First-principles data

[DD-PBE0 on HSE06 geometries] wurtzite aluminum nitride, Ca(Al) defect, charge +1, spin 1, about Cs symmetry, nucleus: N with 4 Al at 1.86 to 1.91 Å, 2.8 Å from the atom with the most spin, mean of 2 alike: isotropic ¹⁴N hyperfine coupling a = 2.08 MHz, axial ¹⁴N hyperfine coupling b (A∥ = a + 2b) = 1.73 MHz, quadrupole coupling eQVzz/h of ¹⁴N = -0.12 MHz, net spin on the atom (in its Voronoi cell) = 0.060 electrons
[DD-PBE0 on HSE06 geometries] c-boron nitride, Be(B)–Mg(B), charge -1, spin 1/2, about Cs symmetry, nucleus: N with 4 B at 1.54 to 1.57 Å, 2.31 Å from the atom with the most spin, mean of 2 alike: isotropic ¹⁴N hyperfine coupling a = 6.58 MHz, axial ¹⁴N hyperfine coupling b (A∥ = a + 2b) = 3.70 MHz, quadrupole coupling eQVzz/h of ¹⁴N = 0.40 MHz, net spin on the atom (in its Voronoi cell) = 0.057 electrons
[HSE06] α-gallium nitride, As(N)–Cd(Ga), charge 0, spin 1/2, about Cs symmetry, nucleus: N with 3 Ga at 1.90 to 1.92 Å and 1 Cd at 2.12 Å, 3.47 Å from the atom with the most spin, mean of 3 alike: isotropic ¹⁴N hyperfine coupling a = 5.42 MHz, axial ¹⁴N hyperfine coupling b (A∥ = a + 2b) = 3.71 MHz, quadrupole coupling eQVzz/h of ¹⁴N = -0.65 MHz, field-gradient asymmetry η = 0.48, net spin on the atom (in its Voronoi cell) = 0.067 electrons, net s spin on the atom (in its PAW sphere) = 0.003 electrons